First-principles data

triclinic C14H8CuN6O2 in P-1 was studied in r²SCAN+rVV10, where its number of 3d electrons per copper atom in filled states equals 9.3, its mean energy of the filled copper 3d states measured from the valence band edge equals -2.80 eV, its number of 2p electrons per carbon atom in filled states equals 2.5, its mean energy of the filled carbon 2p states measured from the valence band edge equals -5.70 eV, its number of 2p electrons per oxygen atom in filled states equals 4.4 and its mean energy of the filled oxygen 2p states measured from the valence band edge equals -4.32 eV.
tetragonal CaEu2AsCl3 in P4/mmm was studied in r²SCAN+rVV10, where its europium site moment equals 6.82 μB and its arsenic site moment equals -0.08 μB.
tetragonal V5Mo4Re in P4/mmm was studied in r2SCAN meta-GGA, where its ħω_p equals 6.84 eV, its r.m.s. Fermi speed equals 6.97 ×10⁵ m/s, its bulk resistivity × electron mean free path equals 7.92 ×10⁻¹⁶ Ω m², its smallest intraband plasma frequency equals 6.10 eV, its maximum plasma energy ħω_p equals 7.18 eV and its ρ × λ (best axis) equals 7.17 ×10⁻¹⁶ Ω m².
cubic AuPF6 in Fm-3m was studied in r2SCAN meta-GGA, where its nearest-neighbour bond length d(P–F) equals 1.62 Å and its nearest-neighbour bond length d(Au–F) equals 2.51 Å.